Calculations on the reaction MoCl4* + Al* → MoCl3* + AlCl* on Mo(111) with rev-vdW-DF2 (remark: this method missed its lab check; only an estimate, as no saddle converged) yield a barrier height from the separately adsorbed reactants of 0.66 eV.

Calculations on the reaction Ru(chd)(CO)3* + O* → Ru(cyclo[CH2CHCHCHCHCH])(CO)3* + OH* on Ru(0001) (chd: 1,3-cyclohexadiene) with optB88-vdW//rev-vdW-DF2 (remark: the same calculation in rev-vdW-DF2 missed its lab check) yield a barrier height from the separately adsorbed reactants of 1.75 eV.